## Ba2Mg2P3 in C2/m, no. 12
r2SCAN and r2SCAN+rVV10 results
static dielectric constant ε_0: 16.5

## Sr3GdRhO6 in R-3c
r2SCAN results
gravimetric heat capacity at constant volume (298 K): 0.371 J/g·K

## 1T-hafnium(IV) sulfide in P-3m1, no. 164, absolute temperature 300 K
r2SCAN+rVV10 results
median heat-carrier speed in the most thermally conductive direction: 2.5 km/s
κ-weighted median phonon lifetime for transport along the most conductive direction: 24 ps

## Ag2MgP2S6 in C2/c, no. 15, p-type transport
r2SCAN with spin–orbit coupling results
Seebeck coefficient α for a doping density of 1e+18/cm³ at 600 K: 735 μV K⁻¹
Seebeck coefficient α for a doping density of 1e+19/cm³ at 600 K: 537 μV K⁻¹
Seebeck coefficient α for a doping density of 1e+20/cm³ at 600 K: 342 μV K⁻¹
Seebeck coefficient α for a doping density of 1e+21/cm³ at 600 K: 162 μV K⁻¹

## 1T-platinum disulphide
r2SCAN+rVV10 results
shortest Pt–S distance: 2.39 Å

## SrAgAlF6 in P-31c, electrons
HSE06 with spin–orbit coupling results
Seebeck coefficient α for a doping density of 1e+18/cm³ at 900 K: -569 μV K⁻¹
Seebeck coefficient α for a doping density of 1e+19/cm³ at 900 K: -372 μV K⁻¹
Seebeck coefficient α for a doping density of 1e+20/cm³ at 900 K: -187 μV K⁻¹

## Cr4OF11 in C2, no. 5
r2SCAN+U results
root-mean-square displacement of Cr along one axis at 298 K: 0.065 Å
root-mean-square displacement of O along one axis at 298 K: 0.088 Å
root-mean-square displacement of F along one axis at 298 K: 0.093 Å

## CuMn2(PO4)3 in P-1, no. 2
r2SCAN+U results
remark: without LO-TO splitting
maximum zone-center phonon frequency (no LO-TO splitting): 1201 cm-1

## BZBP in Pmn21, no. 31, absolute temperature 600 K
r2SCAN results
phonon thermal conductivity (κ_ph): 1.1 W/(m·K)
isotopically pure lattice thermal conductivity: 1.1 W/(m·K)
lattice thermal conductivity at a crystallite size of 100 nm: 1.0 W/(m·K)
lattice thermal diffusivity: 0.40 mm²/s
isochoric volumetric heat capacity: 2.75 MJ/(m³ K)
anharmonic phonon line width in % of frequency (heat-capacity-weighted average): 6.0

## MgInCrO4 in P4122, no. 91
r2SCAN+U and HSE06 results
wavenumber of the most intense infrared band: 436 cm-1
integrated IR intensity (strongest peak): 817 km/mol
total infrared absorption intensity: 4641 km/mol
highest polar LO phonon frequency: 727 cm-1

## potassium hexafluororuthenate(V) in R-3m, no. 166
HSE06 results
electronic part of the relative permittivity (ε_el): 2.31
refractive index: 1.52
birefringence: 0.029
optical reflectivity at photon energies below E_g: 0.043
electronic polarizability volume: 8.66 Å³ per formula unit

## ThPt in Cmcm, no. 63
r2SCAN results
superconducting transition temperature for μ* = 0.10: 0.14 K
superconducting transition temperature for μ* = 0.16: 0.00 K

## MgMoO4 in Cmcm, holes
HSE06 with spin–orbit coupling results
Seebeck coefficient α for a doping density of 1e+18/cm³ at 900 K: 732 μV K⁻¹
Seebeck coefficient α for a doping density of 1e+19/cm³ at 900 K: 534 μV K⁻¹
Seebeck coefficient α for a doping density of 1e+20/cm³ at 900 K: 338 μV K⁻¹
Seebeck coefficient α for a doping density of 1e+21/cm³ at 900 K: 161 μV K⁻¹

## dicopper tin trisulfide in Cmc21, no. 36, absolute temperature 300 K
r2SCAN results
phonon thermal conductivity (κ_ph): 7.1 W/(m·K)
isotopically pure lattice thermal conductivity: 7.1 W/(m·K)
lattice thermal conductivity at a crystallite size of 100 nm: 3.2 W/(m·K)
lattice thermal diffusivity: 3.7 mm²/s
isochoric volumetric heat capacity: 1.90 MJ/(m³ K)
anharmonic phonon line width in % of frequency (heat-capacity-weighted average): 2.3
measured: Cu2SnS3 (phase not stated): thermal conductivity = 2.8 W/(m K) (sample with excess chalcogen)

## La13Gd3O24 in C2, no. 5
HSE06 results
electronic part of the relative permittivity (ε_el): 3.74
refractive index: 1.93
birefringence: 0.003
optical reflectivity at photon energies below E_g: 0.101
electronic polarizability volume: 81.4 Å³ per formula unit

## Cs4CaMg3F12 in R-3m, at 600 K
r2SCAN results
frequency ω at which the normalized cumulative κ_L of 100 nm grains reaches 50%: 41 cm-1
frequency ω at which the normalized cumulative κ_L of 100 nm grains reaches 90%: 241 cm-1